DFT results

With GGA-PBEsol, we obtain for ordered Mg0.25Cd0.5Zn0.25S (space group P3m1, no. 156) (-3.6% uniaxial strain along [11-20], other dimensions held) a calculated band gap of 1.50 eV.
Experimentally, CrO2 (P42/mnm) has a saturation moment per atom of 0.677 μB. With PW91, we obtain for fluorite-type CrO2 (space group Fm-3m) a net spin moment of 0.67 μ_B/atom.
With LDA, we obtain for zircon-type YAsO4 (space group I41/amd) a calculated band gap of 3.96 eV.
With GGA-PBE, we obtain for cubic PbKCl3 (remark: without LO-TO splitting) a highest phonon wavenumber at q = 0 (without LO–TO splitting) of 130 1/cm.
Calculations on SnSrS3 (space group R3m, no. 160) (at 4.5 GPa) with HSE06@PBE yield a calculated direct band gap of 1.280 eV.
With GGA-PBE, we obtain for CoRuMo2 (space group P4/mmm, no. 123) a near-Fermi-level density of states (DOS, window half-width ≈ 0.2 eV) of 0.976 states/eV per atom and an average band velocity magnitude at E_F of 4.406 10⁵ m/s.
With GGA-PBE, we obtain for SnGe (space group P63mc) (+2.4% biaxial strain in the (11-20) plane) a unit-cell parameter a of 4.455 Å, a cell parameter along the c axis of 7.364 Å, a D_calc of 5.117 g/cm³, a mean nearest-neighbour (NN) spacing of 2.708 Å, a min. Ge–1NN distance of 2.708 Å and a distance from Ge to its farthest first-shell neighbor of 2.747 Å.
With SCAN, we obtain for TaTiN2 (space group P-6m2, no. 187) a near-Fermi-level density of states (DOS, window half-width ≈ 0.2 eV) of 0.423 states/eV per atom and an average band velocity magnitude at E_F of 3.966 10⁵ m/s.
With GGA-PBE, we obtain for h-RuHfP a near-Fermi-level density of states (DOS, window half-width ≈ 0.2 eV) of 0.587 states/eV per atom.
Calculations on ordered PbZr0.5Ti0.5O3 (space group P4mm, no. 99) with MACE-MPA-0 (machine-learned potential) yield an E_f of -2.53 eV per atom.
With GGA-PBEsol, we obtain for ordered NiSi0.25Ge0.75 (space group Cm, no. 8) an E_f of -0.39 eV per atom.
With revPBE, we obtain for Ni2Pt3Fe5 (space group P4/mmm, no. 123) a calculated band gap of 0.00 eV.